DFT-HSE06 gives the Nb–vacancy complex (Nb_Hf–V_Hf) in monoclinic hafnium dioxide (in its lowest form at each charge) (remark: not checked against measurements) a shift of the defect formation energy on -1.5% hydrostatic volume change, q = -3, Fermi level pinned at the valence band maximum of 94 meV, a shift of the defect formation energy on +1.5% hydrostatic volume change, q = -3, Fermi level pinned at the valence band maximum of -71 meV, a strain-induced shift in formation energy under -2% in-plane biaxial strain on (001), q = -3, EF = E_VBM of 332 meV, a strain-induced shift in formation energy under +2% in-plane biaxial strain on (001), q = -3, EF = E_VBM of -371 meV, a formation energy relative to the unstrained crystal at -1% strain under [100] uniaxial stress, charge -3, Fermi energy at the valence band edge of 145 meV and a formation energy relative to the unstrained crystal at +1% strain under [100] uniaxial stress, charge -3, Fermi energy at the valence band edge of -154 meV.

HSE06 on r2SCAN+rVV10 geometries gives HfO2 (polar orthorhombic Pca2₁) doped with Er on 6.25% of the cation sublattice and charge-balanced by vacancies on 1.56% of O sites ((001) film at 0% biaxial strain, one quasi-random Hf30Er2O63 cell, lowest unconstrained path found for polarization reversal in 32 formula units) (remark: 4f levels left out) a calculated band-gap energy (at the transition state) of 5.24 eV.

r2SCAN on HSE06 geometries gives the N–Sr complex (N_O–Sr_Hf) in ordered Hf0.5Zr0.5O2 (space group Pc, No. 7) (polar orthorhombic phase, Hf and Zr in alternate (001) planes, charge +2, spin 1/2, on the O site with 2 Hf and 1 Zr at a mean 2.11 Å, about C1 symmetry, nucleus: N with 2 O at 1.32 to 1.35 Å, 1 Zr at 2.23 Å, 1 Sr at 2.53 Å and 1 Hf at 2.65 Å, part of the defect and with the most spin) (remark: in a test radical the isotropic part was over 25% off the all-electron value) a ¹⁴N isotropic hyperfine coupling constant of 46.7 MHz and an axial part b of the ¹⁴N hyperfine interaction (A∥ = a_iso + 2b) of 34.7 MHz.

PBEsol on r2SCAN geometries predicts that Au diffusion via vacancies in nickel disilicide (space group Fm-3m, No. 225) (on Si's site, paired with a vacancy of Si) (remark: not checked against measurements) has a solute–vacancy binding energy (positive = attractive) of -0.24 eV.